The etch step (*O)2(*S)SiF + H(g) → (*O)(*S)SiF• + *OH (H• breaking the Si-O back bond, from the O side; S in place of one of the site's O neighbours) on silanol-terminated alpha-cristobalite SiO2 (101) surface, 4.9 OH nm⁻², all single silanols (1.63 nm² surface cell) was studied in r2SCAN+rVV10 (remark: not checked against measurements), where its energy of adsorption before the reaction step (negative if bound) equals -0.09 eV, its ΔE from the separated reactants to the product equals 0.72 eV and its product energy relative to the isolated reactants, at the most favourable site found equals 0.56 eV. Within HSE06-D3(BJ)//r2SCAN+rVV10, the etch step (*Si)2(*SiBr)SiBr + HCl(g) → (*Si)2SiBrCl + *SiHBr (HCl breaking the Si-Si dimer bond) on Si(100)-(2×1):Br with one Br per dimer atom (1.18 nm² surface cell) (remark: not checked against measurements) is found to have an energy change on adsorption of the intact reactant (negative if bound) of -0.21 eV and a reaction energy ΔEr (product relative to isolated reactants) of 0.40 eV.